Calculated properties

Formula & Symmetry & Case & Functional & Remark & Result \\
\hline
Sn$_2$NiAuCu & #156 & - & r2SCAN & - & electronic DOS in a window of about ±0.2 eV centered on the Fermi energy 0.316 states/eV per atom \\
CoNb6 & I4/mmm & +1.5% uniaxial strain along [001] & TASK & - & electronic DOS in a window of about ±0.2 eV centered on the Fermi energy 1.005 states/eV per atom \\
Sc$_5$SiS$_4$ & #87 & - & HISS & - & computed bandgap energy 0.00 eV \\
ZrLa$_2$MgO$_6$ & #148 & +0.5% biaxial strain in the (0001) plane & PBEsol & - & hole effective mass (harmonic mean over directions) 1.105 m0; optical transition energy (median) 8.034 eV; elastic strain energy 0.593 meV atom⁻¹; avg. in-plane stress (+ = tension) 1.723 GPa \\
PbLa$_2$I$_2$ & #166 & -1% biaxial strain in the (001) plane & r2SCAN+D3(BJ) & doubtful & electron effective mass m* 0.38 m0 \\
IrRuLaAsP & #20 & - & LDA & - & electronic DOS in a window of about ±0.4 eV centered on the Fermi energy 0.526 states/eV per atom \\
A-type Y$_2$O$_3$ & #164 & -2.4% uniaxial strain along [1-100] & PBEsol & - & electron effective mass m* 0.78 m0 \\
MgSc2SnO6 & R3 & - & r2SCAN & - & softest optical mode frequency at q = 0 (negative if unstable) 194.9 cm-1 \\